First-principles data

| Compound | Space group | Case | Method | Remark | Result |
|---|---|---|---|---|---|
| MoRu<sub>3</sub>Co<sub>2</sub> | P-6m2 | - | LDA | - | density of states N(E) averaged over approximately E<sub>F</sub> ± 0.2 eV 1.177 states/eV per atom; spin polarization near the Fermi level 0.74 %; highest spin moment of any atom 1.030 μB |
| Zn<sub>2</sub>AuCu | P4/mmm | in the unit cell of Pt<sub>2</sub>AuCu | OFR2 | - | density of states N(E) averaged over approximately E<sub>F</sub> ± 0.2 eV 0.279 states/eV per atom; mean carrier speed at the Fermi energy 9.606 10⁵ m/s |
| Sn<sub>2</sub>Se | P6<sub>3</sub>/mmc | - | BEEF-vdW | doubtful | density of states N(E) averaged over approximately E<sub>F</sub> ± 0.2 eV 0.449 states/eV per atom |
| SnPtS<sub>2</sub>Te<sub>2</sub> | P3m1 | - | LDA | - | density of states N(E) averaged over approximately E<sub>F</sub> ± 0.2 eV 0.287 states/eV per atom |
| Pb<sub>2</sub>Sc<sub>2</sub>STe<sub>4</sub> | R3m | - | rVV10 | - | density of states N(E) averaged over approximately E<sub>F</sub> ± 0.2 eV 0.199 states/eV per atom; polycrystalline shear modulus in the Voigt-Reuss-Hill approximation 13.26 GPa; Hill Young's modulus E<sub>H</sub> 34.72 GPa; C11 59.35 GPa; C12 22.37 GPa; C13 20.03 GPa |
| orthorhombic Ag<sub>3</sub>Sn | - | +1.5% uniaxial deformation along [010] | r2SCAN | - | density of states N(E) averaged over approximately E<sub>F</sub> ± 0.2 eV 0.248 states/eV per atom; strain energy 1.000 meV per atom; uniaxial stress (+ tensile, − compressive) 0.940 GPa |
| NiPt<sub>5</sub>Fe<sub>2</sub> | I4/mmm | (001) biaxial strain, ε = -2.4% | PBEsol | - | density of states N(E) averaged over approximately E<sub>F</sub> ± 0.2 eV 1.076 states/eV per atom; spin polarization near the Fermi level -54.64 %; highest spin moment of any atom 3.135 μB; strain energy 18.48 meV per atom; average in-plane normal stress (+ tensile, − compressive) -9.467 GPa |
| Ba<sub>2</sub>MgCd<sub>3</sub>Ge<sub>4</sub> | C222 | - | LDA | doubtful | density of states N(E) averaged over approximately E<sub>F</sub> ± 0.2 eV 0.364 states/eV per atom |
| ScSi<sub>2</sub> (scandium disilicide) | I4<sub>1</sub>/amd | in the unit cell of YSi<sub>2</sub> | LDA | - | density of states N(E) averaged over approximately E<sub>F</sub> ± 0.2 eV 0.505 states/eV per atom |
| Pt<sub>2</sub>ZrS<sub>3</sub>Se<sub>3</sub> | P3m1 | pressure: 2 GPa | optB88-vdW | - | density of states N(E) averaged over approximately E<sub>F</sub> ± 0.2 eV 0.089 states/eV per atom |
| Ir6SiGe | I-42m | +2.25% uniaxial strain along [001] | LDA | - | density of states N(E) averaged over approximately E<sub>F</sub> ± 0.2 eV 0.548 states/eV per atom; strain energy 8.157 meV per atom; uniaxial stress (+ tensile, − compressive) 8.304 GPa |
| V<sub>5</sub>Pd | Cmmm | - | WC | - | density of states N(E) averaged over approximately E<sub>F</sub> ± 0.2 eV 0.924 states/eV per atom |
| V<sub>4</sub>WCr | P4/mmm | - | SCAN+rVV10 | - | density of states N(E) averaged over approximately E<sub>F</sub> ± 0.2 eV 1.237 states/eV per atom |
| C15b MgLaNi<sub>4</sub> | - | - | r2SCAN | - | density of states N(E) averaged over approximately E<sub>F</sub> ± 0.2 eV 0.909 states/eV per atom; directionally averaged bare plasma frequency 3.490 eV; ⟨ρλ⟩ (orientational average) 12.56 10⁻¹⁶ Ω m² |
| tetragonal molybdenum dioxide | - | +1.2% [110]/[001] shear strain | r2SCAN | - | density of states N(E) averaged over approximately E<sub>F</sub> ± 0.2 eV 0.208 states/eV per atom; spin polarization near the Fermi level 100 %; highest spin moment of any atom 1.365 μB; strain energy 0.536 meV per atom; shearing stress 1.255 GPa |
| Co<sub>2</sub>NiAl | P4/mmm | -1% uniaxial deformation along [110] | r2SCAN+rVV10 | - | density of states N(E) averaged over approximately E<sub>F</sub> ± 0.2 eV 0.646 states/eV per atom; mean carrier speed at the Fermi energy 2.592 10⁵ m/s; spin polarization near the Fermi level -63.42 %; highest spin moment of any atom 1.659 μB |
| V<sub>6</sub>SiAs | Pm-3 | - | r2SCAN | - | density of states N(E) averaged over approximately E<sub>F</sub> ± 0.2 eV 1.125 states/eV per atom |
| Sn<sub>2</sub>Mo<sub>2</sub>CGe<sub>3</sub> | Pmm2 | - | r2SCAN | doubtful: it relaxed to a cell whose proportions differ from the given one's by over 8% | density of states N(E) averaged over approximately E<sub>F</sub> ± 0.2 eV 0.569 states/eV per atom |
| WVSi<sub>2</sub> | P-6m2 | - | LDA | - | density of states N(E) averaged over approximately E<sub>F</sub> ± 0.2 eV 0.586 states/eV per atom; mean carrier speed at the Fermi energy 3.738 10⁵ m/s |
| Cu2ZnSnSe3Te | Cm | - | r2SCAN+SOC | - | density of states N(E) averaged over approximately E<sub>F</sub> ± 0.2 eV 0.038 states/eV per atom |
| CmPd<sub>2</sub> | Fd-3m | - | PBEsol | not the ground state | density of states N(E) averaged over approximately E<sub>F</sub> ± 0.2 eV 0.421 states/eV per atom; polycrystalline shear modulus in the Voigt-Reuss-Hill approximation 48.57 GPa; Hill Young's modulus E<sub>H</sub> 130.3 GPa; C11 179.4 GPa; C12 116.3 GPa; C44 64.90 GPa |
| Ga<sub>4</sub>AlN<sub>2</sub>As<sub>3</sub> | R3m | (0001) biaxial strain, ε = +1% | rMS-RPBEl | - | density of states N(E) averaged over approximately E<sub>F</sub> ± 0.2 eV 0.098 states/eV per atom |
| NbRu<sub>2</sub>Cu | P4/mmm | - | PBEsol+SOC | - | density of states N(E) averaged over approximately E<sub>F</sub> ± 0.2 eV 1.032 states/eV per atom |
| Zr<sub>2</sub>InMg | P4/mmm | - | r2SCAN | - | density of states N(E) averaged over approximately E<sub>F</sub> ± 0.2 eV 0.838 states/eV per atom; mean carrier speed at the Fermi energy 3.432 10⁵ m/s; directionally averaged bare plasma frequency 4.057 eV; ħω_p,ab 4.576 eV; free-carrier plasma energy in the c direction 2.737 eV; ⟨ρλ⟩ (orientational average) 12.79 10⁻¹⁶ Ω m² |